First-principles data

## SiN:H (Si-rich, amorphous, H content 13 at.%, model Si52N56H16), reaction Si-Si + HF → Si-F + H-Si of one molecule with one Si-Si bond, single representative site, bond length 2.41 Å, nearest neighbors 1 H, 2 N and 1 Si for the attacked Si and 3 N and 1 Si for the leaving Si, whose other bonds lie at 107°, 110° and 111° to the breaking bond
r²SCAN on r²SCAN+rVV10 geometries results
remark: the same calculation in r2SCAN+rVV10 missed its lab check on reaction energies; the glass is a bond-switching model
Δ_rE relative to the infinitely separated molecule and glass, negative if exoergic: -0.85 eV

## fluorinated β-Ga2O3 (010) surface with an F coverage of 11.6 nm⁻², ligand transfer F* + HI → I* + HF, which hands I to a top Ga atom (originally bonded to 3 F and 2 O), lateral cell area of 1.37 nm²
HSE06-D3(BJ)//r²SCAN+rVV10 results
remark: not checked against measurements; the ligand ends on another atom; the surface is metastable, as it has a lower form
E_rxn, isolated reactants to isolated products: -0.77 eV
desorption energy of the product molecule: 0.59 eV

## hydroxylated (101) surface of α-cristobalite SiO2, 4.9 OH nm⁻², all single silanols, reaction O-SiH(NMe2)2* + H2O → O-SiH(NMe2)(OH)* + HNMe2 (co-reactant's ligand exchange; following O-H* + SiH(NMe2)3 → O-SiH(NMe2)2* + HNMe2; the grafted Si is bonded to one O of the surface), 1.63 nm² slab cell
HSE06-D3(BJ)//r²SCAN+rVV10 results
remark: not checked against measurements; other bonds change too; the by-product is still bonded
E_rxn with the gaseous product still adsorbed, relative to the separated reactants: -0.24 eV
desorption energy E_des (gaseous product): -0.15 eV

## clean TiN(100), reaction HCOOH → CHO2* + H* (by C-H scission, on the surface's metal atoms), lateral cell area: 1.16 nm²
RPBE//r²SCAN+rVV10 results
remark: not checked against measurements
reaction energy to the adsorbed products relative to the separated reactants (annealed surface): 0.35 eV

## bare C54 TiSi2(001) surface, reaction Si(nPr)(OMe)3 → C6H15O3Si* + H* (by C-H scission; Si(nPr)(OMe)3 = trimethoxy(propyl)silane), lateral cell area: 1.57 nm²
rev-vdW-DF2//r²SCAN+rVV10 results
remark: not checked against measurements; the slab has a lower form
energy change of reaction from isolated reactants to adsorbed products: -1.11 eV

## the reaction CH3CHO* → CH3CO* + H* on Ru(0001)
RPBE//rev-vdW-DF2 results
remark: not checked against measurements
reaction energy E_rxn, non-interacting separate adsorbates: -0.68 eV

## MoO2F(ads) → MoOF(ads) + O(ads) on the Mo(110) surface
RPBE//rev-vdW-DF2 results
remark: this method puts whole depositions too far uphill
reaction energy E_rxn, non-interacting separate adsorbates: -0.49 eV

## Cu2O(100) with 5.6 bridging OH per 100 Å² (model for the native oxide on copper), reaction butanal → butanal* (bound by its C and its O), lateral cell area: 1.43 nm²
HSE06-D3(BJ)//r²SCAN+rVV10 results
remark: not checked against measurements
energy change of reaction from isolated reactants to adsorbed products: -0.95 eV